Simulation summary

monoclinic HfO2 (P21/c, #14), oxygen divacancy, O site (4 × Hf, 2.14–2.25 Å), q = 0 by r²SCAN (remark: such values missed their lab check) => initial-state O 1s core-level shift (CLS) in binding energy vs. pristine bulk, mean over 2 atoms 2.4 Å from the defect centre 0.08 eV, initial-state O 1s core-level shift (CLS) in binding energy vs. pristine bulk, mean over 2 atoms 2.8 Å from the defect centre 0.05 eV, initial-state O 1s core-level shift (CLS) in binding energy vs. pristine bulk, mean over 2 atoms 3.0 Å from the defect centre 0.12 eV, initial-state O 1s core-level shift (CLS) in binding energy vs. pristine bulk, mean over 2 atoms 3.6 Å from the defect centre 0.00 eV, initial-state O 1s core-level shift (CLS) in binding energy vs. pristine bulk, mean over 2 atoms 3.8 Å from the defect centre 0.19 eV
HfZrO4 (Pc), Y on Zr's site next to a vacancy of O, polar orthorhombic phase, Hf and Zr in alternate (001) planes, charge +1, on the O site with 2 Zr at 2.04 to 2.16 Å and 1 Hf at 2.13 Å by r²SCAN (remark: such values missed their lab check) => initial-state O 1s core-level binding energy shift relative to the pristine crystal for an atom 3.0 Å from the defect center 0.27 eV, initial-state O 1s core-level binding energy shift relative to the pristine crystal for an atom 3.1 Å from the defect center 0.19 eV, oxygen 1s initial-state core-level shift (CLS) in binding energy with respect to the pristine crystal, for the one atom with the lower value among 2 inequivalent types 3.2 Å from the center of the defect 0.08 eV, O 1s BE(defective) − BE(pristine), initial state only, single atom, higher-valued of 2 kinds of site at 3.2 Å from the defect centre 0.56 eV, initial-state O 1s core-level binding energy shift relative to the pristine crystal for an atom 3.3 Å from the defect center 0.25 eV, initial-state O 1s core-level binding energy shift relative to the pristine crystal for an atom 3.4 Å from the defect center 0.16 eV
low quartz (O2Si), H in an interstitial position complexed with Mg replacing Si, charge state -1 by r²SCAN (remark: such values missed their lab check) => initial-state O 1s core-level binding energy shift relative to the pristine crystal for an atom 4.2 Å from the defect center -0.67 eV, initial-state Si 2p core-level binding energy shift relative to the pristine crystal for an atom 4.2 Å from the defect center -0.42 eV, initial-state O 1s core-level binding energy shift relative to the pristine crystal for an atom 4.5 Å from the defect center -1.06 eV
sapphire (Al2O3), Sb replacing Al, charge state 0 by r²SCAN (remark: such values missed their lab check) => initial-state O 1s core-level shift (CLS) in binding energy vs. pristine bulk, mean over 3 atoms 2.1 Å from the defect centre -0.25 eV, initial-state O 1s core-level shift (CLS) in binding energy vs. pristine bulk, mean over 3 atoms 2.2 Å from the defect centre 0.17 eV, initial-state O 1s core-level shift (CLS) in binding energy vs. pristine bulk, mean over 3 atoms 3.1 Å from the defect centre 0.15 eV, initial-state O 1s core-level shift (CLS) in binding energy vs. pristine bulk, mean over 2 atoms 3.2 Å from the defect centre 0.10 eV, initial-state O 1s core-level shift (CLS) in binding energy vs. pristine bulk, mean over 3 atoms 4.2 Å from the defect centre -0.25 eV